Computed values

Calculations on InMgY (space group P6₃/mmc, #194) with r2SCAN meta-GGA yield an electric field gradient (EFG) V_zz at indium nuclei of -5.85 ×10²¹ V/m², a η of the EFG at In of 0.00, an In quadrupolar coupling magnitude of 109 MHz and a highest In NQR frequency of 18.2 MHz.

Calculations on magnesium triflate (MgC₂S₂O₆F₆) (space group R3̄, #148) with r2SCAN+rVV10 yield an electric field gradient (EFG) V_zz at magnesium nuclei of -0.183 ×10²¹ V/m², a η of the EFG at Mg of 0.00, a Mg quadrupolar coupling magnitude of 0.879 MHz, a highest Mg NQR frequency of 0.264 MHz, an electric field gradient (EFG) V_zz at carbon nuclei of -3.10 ×10²¹ V/m² and a η of the EFG at C of 0.00.